Calculated properties

1. TaGe (P213), (001) surface, 7.6 Å film: DFT-PBEsol work function 4.2 eV
2. Ga4 Pt3 Y2 Zn1 (C222), Cu(Pt) (4-fold site), on 1 of 9 sublattice sites: DFT-r2SCAN substitution energy 1.4 eV
3. Hf2Zr2Se4Te3S (Cm): rev-vdW-DF2 density of states within about 0.4 eV of the Fermi level 0.223 states/eV per atom
4. Fe2 Mn1 Ni1 (P3m1): r2SCAN+rVV10 density of states within about 0.2 eV of the Fermi level 1.004 states/eV per atom, mean Fermi velocity 2.660 10⁵ m/s, spin polarisation near the Fermi level -70.31 %, largest spin moment on one atom 3.592 μB
5. (11-20) As1 Hf1 P1 Zr1 surface (P-6m2), 3.7 Å thick film: DFT-HSE06 (remark: doubtful: it includes the strain energy of another functional's geometry) surface energy 1.3 J/m2
6. Ca2AlO4 (I4/mmm), Zn substituting for Al, 1 in 5: r2SCAN+SOC density of states within about 0.4 eV of the Fermi level 0.554 states/eV per atom
7. BaWO4 (P21/m), N substituting for O (site 2 of 3), 1 in 16: DFT-HSE06 (remark: doubtful: it includes the strain energy of another functional's geometry) substitution energy 4.9 eV
8. rock-salt InAs (Fm-3m), Na substituting for In, 1 in 16: DFT-HSE06 (remark: doubtful: it includes the strain energy of another functional's geometry) substitution energy 0.0 eV
9. C1 Fe3 Mg1 (R-3m): vdW-DF2 density of states within about 0.4 eV of the Fermi level 0.929 states/eV per atom, spin polarisation near the Fermi level -39.33 %, largest spin moment on one atom 1.355 μB
10. (101) Cr2 Ru1 V3 surface (P4/mmm), 5.5 Å thick film: PET-OMat-S (machine-learned potential) surface energy 3.1 J/m2
11. Ga8 In2 P5 Sb5 (Cm): DFT-HSE06 calculated gap between filled and empty levels 0.199 eV
12. Bi1 H1 O6 Se2 (Cc): SCAN+rVV10 calculated band gap 4.1 eV
13. As4 Ca2 Ni1 Pd3 (P-4m2), Ni(As)^{0} (site 2 of 3), relative to the pure elements, supercell of 30 atoms: OFR2 (remark: doubtful: it includes the strain energy of another functional's geometry) defect formation energy 0.8 eV
14. Rh5 Si1 Zn4 (P4/mmm): DFT-HSE06 (remark: doubtful: it includes the strain energy of another functional's geometry) energy of formation -0.7 eV/atom
15. Cd2 Mg1 S3, (10-10)-oriented film, ≈10-Å-thick layer, film plane {211} in the underlying cubic frame, outermost Cd exchanged for Mn: DFT-HSE06 calculated band gap 2.0 eV
16. SrAu2Ga2Sn (P-3m1): DFT-r2SCAN calculated band gap 0.0 eV